[DFT-r2SCAN] K₃H₂F [I4/mmm]: lattice constant a = 3.896 Å, lattice constant c = 16.55 Å, density = 1.829 g/cm³, mean distance to the nearest neighbour = 2.712 Å
[DFT-r2SCAN] NbBiBa₂O₆ [C2/m], uniaxial strain ∥ [001]: -0.8%: lattice constant a = 10.45 Å, lattice constant b = 6.067 Å, lattice constant c = 6.062 Å, density = 7.099 g/cm³, mean distance to the nearest neighbour = 2.169 Å, shortest distance from Ba to its first shell of neighbours = 2.688 Å
[DFT-r2SCAN] lanthanum monoxide [I4̄3m]: lattice constant a = 7.475 Å, density = 4.926 g/cm³, mean distance to the nearest neighbour = 2.353 Å
[DFT-PBEsol] Y₂AsN [P4/mmm]: lattice constant a = 3.788 Å, lattice constant c = 5.395 Å, density = 5.720 g/cm³, mean distance to the nearest neighbour = 2.679 Å
[DFT-r2SCAN] PtRbO₆Cl [P312]: lattice constant a = 4.896 Å, lattice constant c = 6.347 Å, density = 5.193 g/cm³, mean distance to the nearest neighbour = 1.867 Å, shortest distance from Pt to its first shell of neighbours = 1.985 Å, longest distance from Pt to its first shell of neighbours = 1.985 Å
[DFT-r2SCAN] AgInSO5 [C2/c]: lattice constant a = 7.246 Å, lattice constant b = 8.997 Å, lattice constant c = 7.270 Å, density = 5.217 g/cm³, mean distance to the nearest neighbour = 1.698 Å, β of the conventional cell = 115.9 °
[DFT-r2SCAN] ZnCu₂GeTe₄ [I4̄]: lattice constant a = 6.023 Å, lattice constant c = 11.99 Å, density = 5.922 g/cm³, mean distance to the nearest neighbour = 2.580 Å, shortest distance from Zn to its first shell of neighbours = 2.637 Å, longest distance from Zn to its first shell of neighbours = 2.637 Å [experimental value: ZnCu2GeTe4 (stannite, I-42m): density = 6.067 g/cm³ (300 K, X-ray)]
[HSE06+D3] lithium iodide [P3̄m1]: lattice constant a = 4.609 Å, lattice constant c = 7.073 Å, density = 3.416 g/cm³, mean distance to the nearest neighbour = 2.735 Å, shortest distance from I to its first shell of neighbours = 2.735 Å, longest distance from I to its first shell of neighbours = 2.815 Å [experimental value: LiI (cubic, Fm-3m): density = 4.08 g/cm³]
[DFT-r2SCAN] HgCd₃Se₂STe [Cm] (remark: doubtful: a label or description may not fit the structure that was computed): lattice constant a = 16.16 Å
[DFT-r2SCAN] AlCu₃S₄ [I4̄2m], uniaxial strain ∥ [001]: +2.25%: lattice constant a = 5.159 Å, lattice constant c = 10.80 Å, density = 3.997 g/cm³, mean distance to the nearest neighbour = 2.267 Å, shortest distance from Al to its first shell of neighbours = 2.269 Å, longest distance from Al to its first shell of neighbours = 2.269 Å
[HSE06+D3] TiP₂O₆F₂ [P3̄m1]: lattice constant a = 5.217 Å, density = 2.855 g/cm³, mean distance to the nearest neighbour = 1.546 Å, shortest distance from P to its first shell of neighbours = 1.500 Å, longest distance from P to its first shell of neighbours = 1.542 Å
[DFT-HSE06] WCdBa₂O₆ [I4/m]: lattice constant a = 5.887 Å, lattice constant c = 8.398 Å, density = 7.610 g/cm³, mean distance to the nearest neighbour = 2.127 Å, shortest distance from Cd to its first shell of neighbours = 2.278 Å, longest distance from Cd to its first shell of neighbours = 2.284 Å